[r2SCAN+rVV10 on rescaled rev-vdW-DF2 geometries] I in place of one W atom 4.4 Å below the W(110) surface (remark: the same calculation in rev-vdW-DF2 missed its lab check on pure metals): E_f(I_W) vs. HI(g) − 0.5 H2(g) and solid W = 5.20 eV
[BEEF-vdW on rescaled rev-vdW-DF2 geometries] one copper atom replacing aluminum in the outermost plane of the aluminum-terminated (110) face of gamma-TiAl, indexed on the four-atom unit cell (remark: the same calculation in rev-vdW-DF2 missed its lab check on pure metals): substitution energy of Cu for Al relative to bulk Cu and bulk Al = 0.51 eV, solute segregation energy (zero at the corresponding site 5.5 Å deep, negative where this site is more stable) = -0.22 eV
[r2SCAN+rVV10 on rescaled rev-vdW-DF2 geometries] Cl in place of one N atom in the top plane of the N-terminated ε-TaN(10-11) surface, Cl does not stay on-site when relaxed (remark: the same calculation in rev-vdW-DF2 missed its lab check on pure metals; metastable, as the impurity lies lower away from the site): substitution energy (Cl taken from gaseous HCl minus ½ H2, N returned to gaseous NH3 minus 3/2 H2) = -0.09 eV, solute segregation energy (zero at the corresponding site 4.8 Å deep, negative where this site is more stable) = -5.98 eV
[BEEF-vdW on rescaled rev-vdW-DF2 geometries] Ti_Si defect in the topmost plane of the Si-terminated (110) surface of Mo3Si (remark: the same calculation in rev-vdW-DF2 missed its lab check on pure metals): substitution energy of Ti for Si relative to bulk Ti and bulk Si = 1.50 eV, solute segregation energy (zero at the corresponding site 3.2 Å deep, negative where this site is more stable) = 0.43 eV